Simulation summary

rhombohedral Pb2ZrTiO6 (space group No. 160), Mn-for-Zr substitution (MnZr) | r2SCAN with HSE06 band edges (remark: less sure for a partly filled d or f shell; the host's gap is unsure; this method missed its lab check) | (-1/0) level relative to the valence band maximum: 1.97 eV | (-1/0) level's depth below the conduction band minimum: 1.91 eV | (-2/-1) level relative to the valence band maximum: 2.21 eV | (-2/-1) level's depth below the conduction band minimum: 1.66 eV
B1 MgO, N-for-O substitution (NO), total magnetic moment 0 μB for q = +3 and 1 μB for q = +2 | DD-r2SCAN (remark: it has rearranged away from the named sites; one charge is never the lowest (negative U)) | (+2/+3) level relative to the valence band maximum: 1.28 eV | (+2/+3) level's depth below the conduction band minimum: 7.34 eV
monoclinic InAl7N8 (space group No. 8), Pd-for-Al substitution (PdAl), ordered alloy, Wyckoff position 2a, coordinated by 4 N at an average distance of 1.91 Å | r2SCAN with HSE06 band edges (remark: less sure for a partly filled d or f shell; a charge may not be stable; the host's gap may be too narrow) | (+1/+2) level relative to the valence band maximum: 0.25 eV | (+1/+2) level's depth below the conduction band minimum: 4.28 eV
corundum (Al2O3), C–vacancy complex (CO–VO), total magnetic moment 1 μB for q = -1 and 0 μB for q = -2, metastable configuration at q = -1 | DD-r2SCAN | (-2/-1) level relative to the valence band maximum: 6.06 eV | (-2/-1) level's depth below the conduction band minimum: 4.09 eV
zinc-blende ZnSe, Cr-for-Zn substitution (CrZn), total magnetic moment 3 μB for q = +1 and 4 μB for q = 0 | DFT-HSE06 | (0/+1) level relative to the valence band maximum: 0.46 eV | (0/+1) level's depth below the conduction band minimum: 1.96 eV [expt.: ZnSe (F-43m): defect level above the valence band = 0.44 eV (for Cr, single donor (0/+))]
Ge adatom on free-standing monolayer 2H-MoTe2 | r2SCAN+rVV10 (remark: such values missed their lab check) | (-1/0) level relative to the valence band maximum: 1.41 eV | (-1/0) level's depth below the conduction band minimum: -0.24 eV | vacuum-aligned ε(0/-1): -3.66 eV
luzonite Ga3AlAs4 (space group No. 215), C-for-Ga substitution (CGa), atomically ordered alloy | DFT-HSE06 (remark: a charge may not be stable; this method missed its lab check) | (0/+1) level relative to the valence band maximum: 1.22 eV | (0/+1) level's depth below the conduction band minimum: 0.45 eV | (-1/0) level relative to the valence band maximum: 1.37 eV | (-1/0) level's depth below the conduction band minimum: 0.30 eV
tetragonal MgZnSe2 (space group No. 115), P-for-Zn substitution (PZn), atomically ordered alloy | r2SCAN+rVV10 with HSE06 band edges (remark: the host's gap may be too narrow) | (0/+1) level relative to the valence band maximum: 1.68 eV | (0/+1) level's depth below the conduction band minimum: 1.26 eV | (-1/0) level relative to the valence band maximum: 2.33 eV | (-1/0) level's depth below the conduction band minimum: 0.61 eV
rhombohedral BaTiO3 (space group No. 160), Y-for-Ti substitution (YTi) | DFT-HSE06 (remark: the host's gap is unsure; not checked against measurements) | (-1/+1) level relative to the valence band maximum: 0.75 eV | (-1/+1) level's depth below the conduction band minimum: 3.41 eV
rutile SnO2 (space group No. 136), S-for-O substitution (SO), total magnetic moment 0 μB for q = +2 and 1 μB for q = +1, metastable configuration at q = +2 | HISS (remark: one charge is never the lowest (negative U); this method missed its lab check) | (+1/+2) level relative to the valence band maximum: 1.77 eV | (+1/+2) level's depth below the conduction band minimum: 2.28 eV
HfZrO4 (space group P-1), Cd on Zr's site, an ordered alloy | DFT-HSE06 (remark: the host's gap may be too narrow) | (0/+1) level relative to the valence band maximum: 1.09 eV | (0/+1) level's depth below the conduction band minimum: 4.36 eV | (-2/0) level relative to the valence band maximum: 1.26 eV | (-2/0) level's depth below the conduction band minimum: 4.19 eV
In on S's site in free-standing monolayer 1T-HfS2 | dielectric-dependent range-separated hybrid r2SCAN (remark: a shallow level, mostly set by the cell's size; depends on the cell's size; such values missed their lab check) | (0/+1) level relative to the valence band maximum: 2.40 eV | (0/+1) level's depth below the conduction band minimum: 0.66 eV | vacuum-aligned ε(+1/0): -5.10 eV
As2Se3 (space group C2/m), Cd on As's site, on the 4i site with 6 Se neighbours at a mean 2.68 Å | DD-RSH-CAM + a hydrogenic model with r2SCAN's band mass (remark: this method missed its lab check) | (-1/0) level relative to the valence band maximum: 0.00 eV | (-1/0) level's depth below the conduction band minimum: 0.94 eV
4H-SiC, Ga–F complex (Ga_Si–F_i), energetically preferred configuration in each charge state | DD-r2SCAN (remark: the pair may not be bound; its two charges lie on unlike sites or axes; not checked against measurements) | (-2/0) level relative to the valence band maximum: 1.45 eV | linear pressure coefficient of ε(0/-2) − E_VBM: -2 meV/GPa | linear pressure coefficient of E_CBM − ε(0/-2): 5 meV/GPa
Ta3N5 (space group Cmcm), Ag on Ta's site, on the 8f site with 6 N neighbours at a mean 2.09 Å | DD-RSH-CAM (remark: less sure for a partly filled d or f shell) | (-3/+2) level relative to the valence band maximum: 1.53 eV | (-3/+2) level's depth below the conduction band minimum: 0.78 eV | (-4/-3) level relative to the valence band maximum: 1.74 eV | (-4/-3) level's depth below the conduction band minimum: 0.57 eV
cubic diamond (C), substitutional Au (AuC), total magnetic moment 2 μB for q = +1 and 3 μB for q = 0 | DFT-r2SCAN (remark: the spin is unsure; this method missed its lab check) | (0/+1) level relative to the valence band maximum: 1.30 eV | (0/+1) level's depth below the conduction band minimum: 3.06 eV
rutile GeO2 (space group No. 136), Au at an interstitial site (Au_i) | r2SCAN with HSE06 band edges (remark: a lower state may be missing; spin-orbit coupling matters here, and is left out; less sure for a partly filled d or f shell; a charge may not be stable; an unsure finite-size correction; the host's gap may be too narrow) | (+4/+5) level relative to the valence band maximum: 0.14 eV | (+4/+5) level's depth below the conduction band minimum: 3.61 eV
2H-AlN, C–Zn complex (CN–ZnAl), energetically preferred configuration in each charge state | DFT-r2SCAN (remark: the pair may not be bound; not checked against measurements) | (-2/-1) level relative to the valence band maximum: 2.48 eV | linear pressure coefficient of ε(-1/-2) − E_VBM: 8 meV/GPa | linear pressure coefficient of E_CBM − ε(-1/-2): 34 meV/GPa
alpha-GeTe (space group No. 160), N-for-Te substitution (NTe) | DFT-HSE06 (remark: spin-orbit coupling matters here, and is left out; this method missed its lab check) | (-3/-1) level relative to the valence band maximum: 0.42 eV | (-3/-1) level's depth below the conduction band minimum: 0.30 eV
LiNbO3-type LiTaO3, Au-for-Li substitution (AuLi) | r2SCAN with HSE06 band edges (remark: spin-orbit coupling matters here, and is left out; less sure for a partly filled d or f shell; a charge may not be stable; the host's gap is unsure) | (+2/+3) level relative to the valence band maximum: 2.01 eV | (+2/+3) level's depth below the conduction band minimum: 3.43 eV
cubic Zn4SeS3 (space group No. 215), Pt at an interstitial site (Pt_i), atomically ordered alloy | G0W0@r2SCAN + r2SCAN relaxation energies (remark: a lower state may be missing; spin-orbit coupling matters here, and is left out; less sure for a partly filled d or f shell; the host's gap may be too narrow; not converged with the cell's size; not checked against measurements) | (+1/+2) level relative to the valence band maximum: 0.64 eV | (0/+1) level relative to the valence band maximum: 0.95 eV
zinc-blende GaAs (space group F-43m), Ga on As's site, net spin 1 μB at charge -1 and 0 μB at charge -2 | DFT-r2SCAN (remark: this method missed its lab check) | (-2/-1) level relative to the valence band maximum: 0.56 eV | (-2/-1) level's depth below the conduction band minimum: 0.40 eV
cubic Sc2O3 (space group No. 206), Au-for-Sc substitution (AuSc), at the 24d position, 6 × O at ⟨d⟩ = 2.12 Å | DD-RSH-CAM (remark: spin-orbit coupling matters here, and is left out; less sure for a partly filled d or f shell; the host's gap may be too wide) | (0/+1) level relative to the valence band maximum: 1.89 eV | (0/+1) level's depth below the conduction band minimum: 5.38 eV | (-1/0) level relative to the valence band maximum: 3.75 eV | (-1/0) level's depth below the conduction band minimum: 3.53 eV | (-2/-1) level relative to the valence band maximum: 4.16 eV | (-2/-1) level's depth below the conduction band minimum: 3.12 eV
zinc-blende GaP (space group No. 216), Ni-for-Ga substitution (NiGa), energetically preferred configuration in each charge state | DFT-HSE06 (remark: the spin is unsure; not checked against measurements) | (-1/0) level relative to the valence band maximum: 0.35 eV | linear pressure coefficient of ε(0/-1) − E_VBM: 11 meV/GPa | linear pressure coefficient of E_CBM − ε(0/-1): -31 meV/GPa [expt.: GaP (F-43m): defect level above the valence band = 500 meV, or 0.5 eV (for Ni, deep acceptor, Ni3+ (d7))]